Computed values

Crystal  System  Theory  Remark  C_Q(⁶⁷Zn) [MHz]  Asymmetry parameter η of the electric field gradient tensor
low-density a-InGaZnO4 model with ρ = 5.24 g·cm⁻³  Zn atom (bonded to 3 O; to 4 O without the defect; 2.18 Å from the defect) at an O vacancy (charge 0; the missing O was bonded to 2 Ga and 1 Zn; nearest metals Ga at 1.4 Å, Ga at 1.6 Å, Zn at 2.2 Å, Ga at 3.3 Å and In at 3.3 Å)  r2SCAN  such values missed their lab check; a learned potential made the glass  45.9  0.67